Calculated properties

HSE06 gives the point defect N_O in anatase TiO2 (total spin moment of 1 μB in the 0 charge state and 0 μB in the -1 charge state) (remark: one charge is never the lowest (negative U); such values missed their lab check) a relaxation energy (charge 0, from the geometry of charge -1) of 1.13 eV, a Huang Rhys factor (charge 0, from the geometry of charge -1) of 20, an effective phonon energy (charge 0, along the 0/-1 configuration coordinate) of 51 meV, a relaxation energy (charge -1, from the geometry of charge 0) of 1.18 eV, a Huang Rhys factor (charge -1, from the geometry of charge 0) of 19 and an effective phonon energy (charge -1, along the 0/-1 configuration coordinate) of 56 meV.
RPBE//r²SCAN+rVV10 predicts that the etch step *Zn + *SH + HI(g) → *Zn-I + H2S(g) (HI turning SH into H2S) on zinc-blende ZnS(110) with H2S at 1:1 to the top-layer Zn, one third of it dissociated into SH and H (lateral cell area of 1.22 nm²) (remark: not checked against measurements; includes a rearrangement after desorption) has a desorption energy of the gaseous product of -0.96 eV.